{"formula": "Zn3SnHg2S6", "sg": "P1", "case": "-2.4% [100] uniaxial strain", "xc": "DFT-LDA", "calculated band gap [eV]": 0.55}